Simulation summary

According to DFT (r2SCAN), Gd2MgHfO6 [P2_1/c, no. 14] (remark: without LO-TO splitting) has a top zone-centre optical mode of 689 1/cm.
At the DFT (r2SCAN) level, perovskite YGaO3 [Pnma, no. 62] (remark: without LO-TO splitting) shows a top zone-centre optical mode of 671 1/cm.
At the DFT (r2SCAN) level, Ba3MgO4 [R-3c, no. 167] (remark: without LO-TO splitting) shows a top zone-centre optical mode of 644 1/cm.
According to DFT (r2SCAN), BaCaH4 [P4/nmm, no. 129] (remark: without LO-TO splitting) has a top zone-centre optical mode of 1092 1/cm.
According to hybrid DFT (HSE06), GdLuGaAlO6 [P2_1, no. 4] (remark: without LO-TO splitting) has a top zone-centre optical mode of 712 1/cm.
According to DFT (r2SCAN), Sr2LaTaO6 [Pc] (remark: without LO-TO splitting) has a top zone-centre optical mode of 741 1/cm.
According to r2SCAN+U, NiTi11O24 [Immm] (remark: without LO-TO splitting) has a top zone-centre optical mode of 817 1/cm.
At the DFT (r2SCAN) level, ThZr2O6 [C2/m, no. 12] (remark: without LO-TO splitting) shows a top zone-centre optical mode of 719 1/cm.
According to r2SCAN+rVV10, Cd14SnSe16 [Cm, no. 8] (remark: without LO-TO splitting) has a top zone-centre optical mode of 240 1/cm.
At the DFT (r2SCAN) level, Tl2Si3O7 [P-42_1m, no. 113] (remark: without LO-TO splitting) shows a top zone-centre optical mode of 1077 1/cm.
At the DFT (r2SCAN) level, Sm2O2(CO3) [C2/c] (remark: without LO-TO splitting) shows a top zone-centre optical mode of 1592 1/cm.
According to DFT (r2SCAN), BaTa2O6 [Pmma] (remark: without LO-TO splitting) has a top zone-centre optical mode of 879 1/cm.
According to DFT (r2SCAN), Gd2MgZrO6 [P2_1/c, no. 14] (remark: without LO-TO splitting) has a top zone-centre optical mode of 675 1/cm.
According to hybrid DFT (HSE06), cubic lutetium digermanate (remark: without LO-TO splitting) has a top zone-centre optical mode of 790 1/cm.
At the hybrid DFT (HSE06) level, H-type lanthanum pyrosilicate (remark: without LO-TO splitting) shows a top zone-centre optical mode of 1017 1/cm.
At the DFT (r2SCAN) level, SrLaScZrO6 [Pc, no. 7] (remark: without LO-TO splitting) shows a top zone-centre optical mode of 728 1/cm.
According to hybrid DFT (HSE06), CaZr2O5 [Cmcm, no. 63] (remark: without LO-TO splitting) has a top zone-centre optical mode of 727 1/cm.
According to hybrid DFT (HSE06), La2WO6 [P2_12_12_1, no. 19] (remark: without LO-TO splitting) has a top zone-centre optical mode of 840 1/cm.
At the DFT (r2SCAN) level, calcium pyrotantalate [Fd-3m, no. 227] (remark: without LO-TO splitting) shows a top zone-centre optical mode of 910 1/cm.
According to hybrid DFT (HSE06), aeschynite-type calcium metatantalate (remark: without LO-TO splitting) has a top zone-centre optical mode of 922 1/cm.
At the hybrid DFT (HSE06) level, Lu2Sc2GaAl3O12 [P-1] (remark: without LO-TO splitting) shows a top zone-centre optical mode of 722 1/cm.
At the DFT (r2SCAN) level, Lu2ZrO5 [Cmcm, no. 63] (remark: without LO-TO splitting) shows a top zone-centre optical mode of 720 1/cm.
At the hybrid DFT (HSE06) level, CdHfTa2O8 [C2/c, no. 15] (remark: without LO-TO splitting) shows a top zone-centre optical mode of 864 1/cm.
At the hybrid DFT (HSE06) level, La6MgO4(PO4)4 [P-1, no. 2] (remark: without LO-TO splitting) shows a top zone-centre optical mode of 1135 1/cm.
At the PBE0 level, ScGa3O6 [Pna2_1, no. 33] (remark: without LO-TO splitting) shows a top zone-centre optical mode of 775 1/cm.
At the DFT (r2SCAN) level, Hf2ZrO6 [P2_1/c, no. 14] (remark: without LO-TO splitting) shows a top zone-centre optical mode of 801 1/cm.
At the DFT (r2SCAN) level, ZnSc3InGa4TiO15 [P2_1, no. 4] (remark: without LO-TO splitting) shows a top zone-centre optical mode of 722 1/cm.
At the DFT (r2SCAN) level, NdThTaSiO8 [C2, no. 5] (remark: without LO-TO splitting) shows a top zone-centre optical mode of 863 1/cm.
According to r2SCANh, barium metaniobate [Pbam, no. 55] (remark: without LO-TO splitting) has a top zone-centre optical mode of 854 1/cm.
According to HSEsol, Al2HfO5 [Cmcm, no. 63] (remark: without LO-TO splitting) has a top zone-centre optical mode of 880 1/cm.
According to hybrid DFT (HSE06), CaHfTa2O8 [C2/c, no. 15] (remark: without LO-TO splitting) has a top zone-centre optical mode of 869 1/cm.
At the r2SCAN+U level, Ra3Mo2O9 [R-3m] (remark: without LO-TO splitting) shows a top zone-centre optical mode of 837 1/cm.